r2SCANh run on O16 Si1 Ti5 Zn4 [Cm, no. 8] finished: computed minimum direct band gap = 3.52 eV, theoretical density = 4.75 g/cm^3, energy above the lowest-energy combination of other phases = 88 meV/atom
r2SCAN+rVV10 run on ZnInAlTe4 [I-4], (102) surface finished: γ_surf = 0.54 J m-2